* amorphous 3:1:2 indium-gallium-zinc oxide, metal with a share of the trapped electrons at interstitial H (charge -1; with two electrons trapped on metals): HSE06 on r2SCAN geometries (remark: such values missed their lab check, which had only other elements; a learned potential made the glass; most sites may ionize in a larger cell; some sites aren't minima in HSE06; most sites include a lasting rearrangement of the glass; most sites are probably less stable than at charge +1) absolute value of C_Q(¹¹⁵In), averaged over the 8 sites with 5-fold oxygen coordination 210 MHz
* a-InZnO (In:Zn = 5:1), In atom (with a share of the trapped electrons; neighbours O at 2.10, 2.13, 2.17 and 2.22 Å; nearest metal Zn at 2.98 Å; 1.97 Å from the defect) at an O vacancy (charge 0; the missing O was bonded to 3 In and 1 Zn; nearest metals In at 2.0 Å, In at 2.2 Å, In at 2.5 Å, Zn at 3.3 Å and In at 3.5 Å): r2SCAN (remark: such values missed their lab check, which had only other elements; a learned potential made the glass; it may ionize in a larger cell) ¹¹⁵In C_Q 193 MHz, EFG tensor asymmetry 0.12
* HN(CH₃)₂* → N(CH₃)₂* + H* on Al/Ru-terminated RuAl(110): harmonic transition-state theory on rev-vdW-DF2 (remark: this method missed its lab check on barriers) log₁₀ of the forward rate constant kf (s⁻¹) at 200 °C 4.6, log₁₀ of the forward rate constant kf (s⁻¹) at 300 °C 6.1, log₁₀ of the forward rate constant kf (s⁻¹) at 400 °C 7.3, log10 of the reverse rate constant in s⁻¹ at 300 °C, per site at unit coverages 4.9, log10 of the reactive sticking coefficient at 300 °C -0.5
* monoclinic ZrO2 (P21/c), Si on Zr's site, neutral, Si relaxed off the site: PBEsol (partly with r2SCAN force constants) + T-matrix (remark: not checked against measurements; the host's anharmonic force constants fit less well than usual) lowest frequency of resonant phonon scattering, identified from phase shifts, sharp or broad 3.2 THz
* amorphous 3:1:1 indium-gallium-zinc oxide, O atom (bonded to 3 In and 1 Zn; 2.61 Å from the defect) at an O vacancy holding one H (charge -1; as H on metal; the missing O was bonded to 4 In; nearest metals In at 2.2 Å, In at 2.3 Å, In at 2.5 Å, In at 2.6 Å and Ga at 3.5 Å): r2SCAN (remark: such values missed their lab check; a learned potential made the glass; it may ionize in a larger cell; metals trap two of the electrons, and in HSE06 such forms are almost never as stable as charge +1) C_Q(¹⁷O) 2.65 MHz, EFG tensor asymmetry 0.32
* rhombohedral LaAlO3 (R-3c), Fe on Al's site, net spin 3 μB at charge +2 and 2 μB at charge +1: HISS (remark: the spin is unsure; such barriers missed their lab check, and real ones can be far lower) classical hole trapping barrier from configuration-coordinate potential energy curves, defect charge +1 before capture 0.01 eV, activation barrier for capture of a hole at charge +1, Marcus model 0.00 eV
* a-InGaO (In:Ga = 1:1), In atom (with a share of the trapped electrons; neighbours O at 2.12, 2.14, 2.20 and 2.25 Å; H at 1.80 Å; nearest metal In at 3.10 Å; 1.8 Å from the defect) at an O vacancy with one H 2.6 Å away (charge -1; as H on metal; the missing O was bonded to 2 In and 1 Ga; the metals nearest to the vacant site are Ga at 1.6 Å, In at 1.9 Å, In at 2.0 Å, Ga at 3.6 Å and In at 3.7 Å): r2SCAN ΔSCF (remark: not checked against measurements; a learned potential made the glass; metals trap two of the electrons, and in HSE06 such forms are almost never as stable as charge +1; without the cell's charged background, about 0.2 eV higher per unit of positive charge) XPS chemical shift ΔEb of the In 3d level relative to its mean in the defect-free film -0.54 eV
* wurtzite AlN, Hf_Al-Y_Al, charge -1, spin 1, about Cs symmetry, nucleus: Hf with 5 N at 2.08 to 2.85 Å, part of the defect and with the most spin: HSE06 Voronoi spin population of the atom 0.655 electrons, integrated s spin density inside the atomic PAW sphere 0.006 electrons, p-orbital spin population in the atom's PAW sphere 0.021 electrons, d-orbital spin population in the atom's PAW sphere 0.413 electrons
* cubic Ir (Fm3̄m), brittle cleavage along a (111) sheet of Pd solutes occupying Ir lattice sites, 3.91 Pd atoms/nm² (1 per 4 primitive surface cells), charge-neutral supercell, cleaved between atomic layers 2.22 Å apart: RPBE on rescaled r2SCAN geometries (remark: not checked against measurements) energy per unit cross-sectional area to cleave into two relaxed surfaces 3.82 J/m2
* reconstructed C54 TiSi₂(001) slab with 11.5 Br per nm² adsorbed, 1.57 nm² surface cell: rev-vdW-DF2//r2SCAN+rVV10 (remark: a rebuilt layer, which a real surface needn't reach) work function Φ 5.30 eV, modification-induced work function change, ΔΦ 0.72 eV
* gas-phase protolysis Ti(N(CH3)2)2Cl2 + HCOOH → Ti(N(CH3)2)(HCOO)Cl2 + HN(CH3)2: ωB97X-D3(BJ) R_Ti–N (reacting bond in reactant 1) 1.84 angstrom, BO_Mayer(Ti–N) of the reacting bond in reactant 1 1.15, Hirshfeld charge q_Ti in reactant 1 0.45 e, length of the reacting H–O bond in the second reactant 0.97 angstrom, Mayer bond index for the H-O bond that reacts in the second reactant 0.95
* uncoated RuO₂(110) substrate, ordered monolayer of the carboxylic acid C7H6O2 (R-COOH → RCOO* + H*, R = phenyl, H* on a surface anion), 2-molecule cell, 5.1 molecules/nm²: rev-vdW-DF2 (remark: this kind of calculation missed its lab check; r2SCAN+rVV10's magnetism here may be an artefact; such changes were mostly too negative; not every molecule is bonded to the surface; protons moved, so the layer isn't quite the equation's product; without spin, though the layer may be magnetic) coating-induced work function change -1.72 eV
* bare a-HfO₂, surface Hf atom (bonded to 5 O, and to Cl of the adsorbate; 1.7 Å below the adsorbate-free surface's top heavy atom) beside reacted HfCl4 (split into Cl3Hf (on Hf and O) and Cl (on Hf)), adsorbed at an areal density of 0.84/nm²: PBEsol ΔSCF on r2SCAN+rVV10 geometries (remark: its lab check passed, but had no case like this; one small patch, and a learned potential made the glass; other products may be lower; less sure for a transition metal in a compound) Hf 4f7/2 chemical shift referenced to the substrate's own Hf 4f7/2 line 0.24 eV
* amorphous 2:3:1 indium-gallium-zinc oxide, O atom (neighbours Ga at 1.84 Å (which has 4 O), Ga at 1.89 Å (5 O), Zn at 1.94 Å (4 O)), defect-free quenched configuration #3, spectral broadening 1 eV, measured ZnO peak used as the energy calibration standard: r2SCAN with half a core hole (remark: not checked against measurements; a learned potential made the glass) absolute height of the 1st of 3 peaks in the oxygen K-edge absorption spectrum 1.47 Mb, σ_abs at O K-edge peak 2 of 3 0.76 Mb, O K-edge XANES peak cross-section (peak 3 of 3) 0.53 Mb
* zinc-blende GaAs, Be_Ga-Va_Ga, overall spin moment 2 μB when the defect charge is -2, 1 μB when it is -3: HISS (remark: the pair isn't bound at some charges; this method missed its lab check) (-2/-3) triple acceptor level above the valence band 0.88 eV, (-2/-3) triple acceptor level below the conduction band 0.84 eV
* gas-phase protolysis MnCp2 + PH3 → Mn(PH2)Cp + CpH: ωB97X-D3(BJ) (remark: a ground state's spin is unsure) activation entropy at 298 K and 1 bar (from separated reactants, sextet path) -144.0 J/(mol K), zero-point contribution to the activation enthalpy (from separated reactants, sextet path) -3.4 kJ/mol
* thermal ALD of CoSi₂ on Si-terminated CoSi₂(111) using Co₂(CO)₈, Si₂Cl₆ and H₂ in sequence, doses: 10 Pa for 2 s then 100 Pa for 10 s then 100 Pa for 10 s, with 5 s purges: a mean-field microkinetic model on rev-vdW-DF2 (worse than guessing on published processes) (remark: this model missed its lab check; growth from the precursor alone may be false; the model has no sink for the precursor's carbon, so any that stays limits growth; unlimited, CVD-like growth from an endless supply of gas, off the film's composition, with solid C favoured) net GPC (Co, 300 °C) 0.80 atoms/nm², net GPC (Co, 400 °C) 65 atoms/nm²
* a-InGaO (In:Ga = 1:5), Ga atom (bonded to 4 O; 3.15 Å from the defect) at interstitial H (charge +1; as a hydroxyl; nearest metals Ga at 2.4 Å, Ga at 2.5 Å, Ga at 2.6 Å, In at 2.8 Å and Ga at 2.8 Å): r2SCAN (remark: such values missed their lab check; a learned potential made the glass) ⁷¹Ga quadrupole coupling C_Q (eQV_zz/h) -19.4 MHz, EFG tensor asymmetry 0.81
* orthorhombic RhSi (Pnma), bound C–vacancy pair, with the vacancy on the Rh site,, C coordinated by 4 Si and 1 Rh, host Si displaced from the lattice sites: r2SCAN C Bader charge -2.52 e, Bader atomic volume of carbon 13.6 Å3
* Fe-doped zinc-blende GaN (4.17% of cations replaced), fully relaxed, single Ga₄₆Fe₂N₄₈ SQS: PBEsol (remark: not checked against measurements) unit-cell parameter a 4.499 angstrom
* the gas-phase abstraction IrH(CO)4 + Cl → Ir(CO)4 + HCl: PBE0-D3(BJ)//ωB97X-D3(BJ) (remark: the same calculation in ωB97M-V missed its lab check on activation energies; strong spin-orbit coupling is left out) enthalpy of the doublet transition state relative to the separated reactants at 298 K -57.5 kJ mol⁻¹
* a-GaZnO (Ga:Zn = 1:5), Zn atom (bonded to 5 O; 3.25 Å from the defect) at an O vacancy with one H 2.3 Å away (charge -1; as H on metal; the missing O was bonded to 1 Ga and 3 Zn; the metals nearest to the vacant site are Zn at 1.3 Å, Ga at 1.5 Å, Zn at 2.0 Å, Zn at 2.4 Å and Zn at 3.5 Å): r2SCAN (remark: such values missed their lab check; a learned potential made the glass; metals trap two of the electrons, and in HSE06 such forms are almost never as stable as charge +1) ⁶⁷Zn NQCC (C_Q) -13.2 MHz, EFG tensor asymmetry 0.68
* low-cristobalite SiO₂(101) (single-silanol coverage: 4.9 nm⁻²), band of the O-H stretch of weakly hydrogen-bonded OH bonded to Si (the lower in wavenumber of 2 such; one mode per cell) at the reacting site before the step O-SiMe3* + SiCl4 → O-SiCl3* + SiMe3Cl (earlier: SiMe3(NMe2) binds at O-H and loses NMe2 as HNMe2), cell area 1.6 nm²: PBEsol average length of the stretching bonds 0.984 angstrom
* N on O's site near the interface of amorphous SiO2 on amorphous InGaZnO4, 6.5 Å into the amorphous InGaZnO4 from interface 1, at a site bonded to 1 Ga + 1 In + 1 Zn, Fermi level at the VBM of amorphous InGaZnO4, against N2 molecules and O2 molecules: r2SCAN (remark: one site in one model; includes a wider rearrangement of the stack; a lower state of another sort isn't counted; not converged with the cell's size; an unsure charge correction; not checked against measurements) formation energy for a defect charge of +5 -1.68 eV